The reaction Si-N + HBr → Si-Br + H-N of one molecule with one Si-N bond in Si40O40N18C10H14 model of amorphous SiOCN with 11 at.% hydrogen (reacting bond 1.75 Å, picked for a low TS and a low product, attacked Si CN = 2 O + 2 N, leaving N CN(Si) = 3, angles to the bond 125°/126°) was studied in rev-vdW-DF2 on r²SCAN+rVV10 geometries (remark: not checked against measurements; the glass is a bond-switching model), where its energy of the molecule beside the bond before it reacts (relative to the free gas and the empty glass) equals -0.59 eV.
Within r²SCAN+rVV10, the reaction Si-O + CH3OH → Si-OCH3 + H-O of one molecule with one Si-O bond in amorphous SiOC (9 at.% C, no H, modeled as Si42C10O64) (breaking one 1.67 Å bond, chosen for its low saddle-point energy, between an attacked Si with 4 O ligands and a leaving O linking 2 Si at an angle of 133°) (remark: not checked against measurements; the glass is a bond-switching model; other bonds change too) is found to have an energy of the molecule beside the bond before it reacts (relative to the free gas and the empty glass) of -0.96 eV.
The reaction Ta-N + NH3 → Ta-NH2 + H-N of one molecule with one Ta-N bond in amorphous phase of Ta3N5 (single reaction site chosen for low E_TS and low E_product, 2.2 Å bond, first shell of attacked Ta: 6 N, of leaving N: 3 Ta, θ at N = 94° and 172° relative to the bond) was studied in PBE0-D3(BJ) on r²SCAN+rVV10 geometries (remark: not checked against measurements; a learned potential made the glass; other bonds change too; the search is unsure in glasses with a metal), where its energy of the molecule beside the bond before it reacts (relative to the free gas and the empty glass) equals 0.23 eV.
Within r²SCAN on r²SCAN+rVV10 geometries, the reaction Si-CH3 + CH3OH → Si-OCH3 + CH4 of one molecule with one Si-CH3 bond in low-k organosilicate glass (SiCOH) with a 1:3 CH3:Si ratio (Si30C10O55H30 supercell) (single site chosen for a low-energy transition state: bond length 1.84 Å, Si under attack with 3 O and 1 C neighbors, departing C with 3 H and 1 Si neighbors and angles to the bond of 110°, 111° and 112°) (remark: not checked against measurements; the glass is a bond-switching model) is found to have an energy of the molecule beside the bond before it reacts (relative to the free gas and the empty glass) of -0.24 eV.
The reaction La-O + CH3OH → La-OCH3 + H-O of one molecule with one La-O bond in amorphous phase of LaAlO3 (one typical site with d(La–O) = 2.33 Å, CN(attacked La) = 7 O, CN(leaving O) = 1 Al + 2 La, angles at O = 98° and 131° to this bond) was studied in rev-vdW-DF2 on r²SCAN+rVV10 geometries (remark: not checked against measurements; a learned potential made the glass; other bonds change too; the search is unsure in glasses with a metal; includes a lasting rearrangement of the glass), where its energy of the molecule beside the bond before it reacts (relative to the free gas and the empty glass) equals 1.01 eV.
Within rev-vdW-DF2 on r²SCAN+rVV10 geometries, the reaction In-O + H2S → In-SH + H-O of one molecule with one In-O bond in amorphous phase of InGaZnO4 (single representative site, r(In–O) = 2.12 Å, 5 O on the attacked In, 4 In on the leaving O, angles to the bond 90°/99°/117°) (remark: not checked against measurements; a learned potential made the glass; other bonds change too; the search is unsure in glasses with a metal) is found to have an energy of the molecule beside the bond before it reacts (relative to the free gas and the empty glass) of 3.44 eV.
The reaction Si-O + CH3OH → Si-OCH3 + H-O of one molecule with one Si-O bond in porous organosilicate glass (SiCOH) with two methyl groups to three Si (modelled as Si27C18O45H54) (at one 1.61 Å bond picked for a low transition state, with the attacked Si bonded to 4 O, and the leaving O to 2 Si at an angle of 148° to the bond) was studied in r²SCAN on r²SCAN+rVV10 geometries (remark: not checked against measurements; the glass is a bond-switching model), where its energy of the molecule beside the bond before it reacts (relative to the free gas and the empty glass) equals -0.09 eV.
The reaction Si-O + NH3 → Si-NH2 + H-O of one molecule with one Si-O bond in amorphous phase of ZrSiO4 (for one 1.64 Å Si–O bond chosen for a low-energy transition state, attacked Si bonded to 4 O, leaving O bonded to 1 Si and 2 Zr at 100° and 137° to that bond) was studied in rev-vdW-DF2 on r²SCAN+rVV10 geometries (remark: not checked against measurements; a learned potential made the glass; other bonds change too; the search is unsure in glasses with a metal), where its energy of the molecule beside the bond before it reacts (relative to the free gas and the empty glass) equals -0.85 eV.
The reaction Mg-O + NH3 → Mg-NH2 + H-O of one molecule with one Mg-O bond in amorphous phase of CaMgSi2O6 (at one 2.01 Å bond picked for a low transition state, with the attacked Mg bonded to 4 O, and the leaving O to 1 Si, 2 Mg and 1 Ca at angles of 87°, 113° and 126° to the bond) was studied in PBE0-D3(BJ) on r²SCAN+rVV10 geometries (remark: not checked against measurements; a learned potential made the glass; other bonds change too; the search is unsure in glasses with a metal), where its energy of the molecule beside the bond before it reacts (relative to the free gas and the empty glass) equals -0.46 eV.
The reaction Al-N + H2S → Al-SH + H-N of one molecule with one Al-N bond in amorphous phase of AlN (at one 1.81 Å bond picked for a low transition state and for a low product, with the attacked Al bonded to 4 N, and the leaving N to 4 Al at angles of 86°, 109° and 126° to the bond) was studied in PBE0-D3(BJ) on r²SCAN+rVV10 geometries (remark: not checked against measurements; a learned potential made the glass; other bonds change too; the search is unsure in glasses with a metal), where its energy of the molecule beside the bond before it reacts (relative to the free gas and the empty glass) equals 0.78 eV.
Within PBE0-D3(BJ) on r²SCAN+rVV10 geometries, the reaction Si-Si + H2 → Si-H + H-Si of one molecule with one Si-Si bond in Si52N56H16 model of Si-rich a-SiN:H with 13% hydrogen content (at one 2.37 Å bond picked as typical, with the attacked Si bonded to 2 N and 2 Si, and the leaving Si to 1 H, 2 N and 1 Si at angles of 100°, 114° and 119° to the bond) (remark: not checked against measurements; the glass is a bond-switching model) is found to have an energy of the molecule beside the bond before it reacts (relative to the free gas and the empty glass) of -0.16 eV.
The reaction Si-O + HBr → Si-Br + H-O of one molecule with one Si-O bond in amorphous SiO2 with one OH group per six Si atoms (Si36O75H6 model) (breaking one 1.64 Å bond, chosen for its low saddle-point energy, between an attacked Si with 4 O ligands and a leaving O linking 2 Si at an angle of 125°) was studied in r²SCAN+rVV10 (remark: not checked against measurements; the glass is a bond-switching model), where its energy of the molecule beside the bond before it reacts (relative to the free gas and the empty glass) equals -0.50 eV.
The reaction Si-O + CH3OH → Si-OCH3 + H-O of one molecule with one Si-O bond in amorphous phase of HfSiO4 (reaction at Si in 4-fold O coordination, cleaving a representative 1.66 Å bond to O that is linked to 1 Si and 2 Hf at 100° and 101° to the cleaved bond) was studied in r²SCAN on r²SCAN+rVV10 geometries (remark: not checked against measurements; a learned potential made the glass; other bonds change too; the search is unsure in glasses with a metal), where its energy of the molecule beside the bond before it reacts (relative to the free gas and the empty glass) equals -0.03 eV.
The reaction W-O + NH3 → W-NH2 + H-O of one molecule with one W-O bond in amorphous phase of WO3 (breaking one 1.94 Å bond, chosen for its low saddle-point energy, between an attacked W with 5 O ligands and a leaving O linking 2 W at an angle of 105°) was studied in rev-vdW-DF2 on r²SCAN+rVV10 geometries (remark: not checked against measurements; a learned potential made the glass; other bonds change too; its cells are open ones, with large voids; the search is unsure in glasses with a metal; counted from a lower form of the glass), where its energy of the molecule beside the bond before it reacts (relative to the free gas and the empty glass) equals -1.67 eV.
The reaction Si-N + H2 → Si-H + H-N of one molecule with one Si-N bond in amorphous Hf2Si2O5N2 (at one 1.69 Å bond picked as typical, with the attacked Si bonded to 2 O and 2 N, and the leaving N to 3 Si at angles of 120° and 151° to the bond) was studied in r²SCAN on r²SCAN+rVV10 geometries (remark: not checked against measurements; a learned potential made the glass; the search is unsure in glasses with a metal), where its energy of the molecule beside the bond before it reacts (relative to the free gas and the empty glass) equals -0.17 eV.
The reaction S-S + CH3OH → S-OCH3 + H-S of one molecule with one S-S bond in amorphous phase of GeS2 (one bond chosen as typical (2.05 Å), attacked S coordinated by 1 S and 1 Ge, leaving S by 1 S and 1 Ge, angle to the bond 101°) was studied in r²SCAN on r²SCAN+rVV10 geometries (remark: not checked against measurements; a learned potential made the glass), where its energy of the molecule beside the bond before it reacts (relative to the free gas and the empty glass) equals 0.08 eV.
Within rev-vdW-DF2 on r²SCAN+rVV10 geometries, the reaction Se-Se + CH3OH → Se-OCH3 + H-Se of one molecule with one Se-Se bond in amorphous phase of GeSe2 (at one 2.38 Å bond picked for a low transition state, with the attacked Se bonded to 1 Ge and 1 Se, and the leaving Se to 1 Ge and 1 Se at an angle of 96° to the bond) (remark: not checked against measurements; a learned potential made the glass; counted from a lower form of the glass) is found to have an energy of the molecule beside the bond before it reacts (relative to the free gas and the empty glass) of -0.64 eV.
Within PBE0-D3(BJ) on r²SCAN+rVV10 geometries, the reaction B-O + HBr → B-Br + H-O of one molecule with one B-O bond in borophosphosilicate glass (Si28B6P4O75, B:P:Si = 3:2:14) (one representative bond, r = 1.35 Å, attacked atom B (neighbors O ×3), leaving atom O (neighbors B ×1, Si ×1, bond angle 142°)) (remark: not checked against measurements; the glass is a bond-switching model) is found to have an energy of the molecule beside the bond before it reacts (relative to the free gas and the empty glass) of -0.06 eV.